{"compound": "Hf3TiAl2C2", "space_group": "P3m1", "method": "PBEsol+DMFT", "highest long-lived on-site d-electron moment in the paramagnetic (PM) phase [Bohr magnetons]": 0.035, "largest instantaneous d-electron local moment [Bohr magnetons]": 1.546, "quasi-particle mass in units of the bare band mass": 1.033}
{"compound": "ZrMoW2N2", "space_group": "Amm2", "method": "PBEsol+DMFT", "highest long-lived on-site d-electron moment in the paramagnetic (PM) phase [Bohr magnetons]": 0.099, "largest instantaneous d-electron local moment [Bohr magnetons]": 1.754, "quasi-particle mass in units of the bare band mass": 1.035}
{"compound": "ZrNb2C", "space_group": "Cmmm", "method": "PBEsol+DMFT", "highest long-lived on-site d-electron moment in the paramagnetic (PM) phase [Bohr magnetons]": 0.088, "largest instantaneous d-electron local moment [Bohr magnetons]": 1.701, "quasi-particle mass in units of the bare band mass": 1.050}
{"compound": "Cr2WNi9", "space_group": "P-3m1", "method": "PBEsol+DMFT", "highest long-lived on-site d-electron moment in the paramagnetic (PM) phase [Bohr magnetons]": 3.273, "largest instantaneous d-electron local moment [Bohr magnetons]": 3.582}
{"compound": "TaNbCrRu", "space_group": "P4mm", "method": "PBEsol+DMFT", "highest long-lived on-site d-electron moment in the paramagnetic (PM) phase [Bohr magnetons]": 0.114, "largest instantaneous d-electron local moment [Bohr magnetons]": 1.812, "quasi-particle mass in units of the bare band mass": 1.131}
{"compound": "Ca2AgCuS4", "space_group": "C2/m", "method": "PBEsol+DMFT", "highest long-lived on-site d-electron moment in the paramagnetic (PM) phase [Bohr magnetons]": 0.019, "largest instantaneous d-electron local moment [Bohr magnetons]": 0.556, "quasi-particle mass in units of the bare band mass": 1.007}
{"compound": "RuTeSe", "space_group": "Pmn21", "method": "PBEsol+DMFT", "highest long-lived on-site d-electron moment in the paramagnetic (PM) phase [Bohr magnetons]": 0.050, "largest instantaneous d-electron local moment [Bohr magnetons]": 1.336}
{"compound": "TiOsCoGa", "space_group": "F-43m", "method": "PBEsol+DMFT", "highest long-lived on-site d-electron moment in the paramagnetic (PM) phase [Bohr magnetons]": 0.079, "largest instantaneous d-electron local moment [Bohr magnetons]": 1.529, "quasi-particle mass in units of the bare band mass": 1.344}
{"compound": "SrMnSnSb", "space_group": "Cmcm", "method": "PBEsol+DMFT", "highest long-lived on-site d-electron moment in the paramagnetic (PM) phase [Bohr magnetons]": 3.541, "largest instantaneous d-electron local moment [Bohr magnetons]": 3.661}
{"compound": "magnesiocoulsonite (MgV2O4)", "system": "biaxial ε∥ = +2%, (001) plane", "method": "PBEsol+DMFT", "remark": "not the ground state", "highest long-lived on-site d-electron moment in the paramagnetic (PM) phase [Bohr magnetons]": 1.919, "largest instantaneous d-electron local moment [Bohr magnetons]": 2.139}
{"compound": "BaCo2Sn2", "space_group": "I4/mmm", "system": "at the lattice parameters of BaIr2Sn2", "method": "PBEsol+DMFT", "highest long-lived on-site d-electron moment in the paramagnetic (PM) phase [Bohr magnetons]": 0.509, "largest instantaneous d-electron local moment [Bohr magnetons]": 1.512, "quasi-particle mass in units of the bare band mass": 1.867}
{"compound": "CoGe2", "space_group": "I4/mcm", "method": "PBEsol+DMFT", "highest long-lived on-site d-electron moment in the paramagnetic (PM) phase [Bohr magnetons]": 0.104, "largest instantaneous d-electron local moment [Bohr magnetons]": 1.378, "quasi-particle mass in units of the bare band mass": 1.244}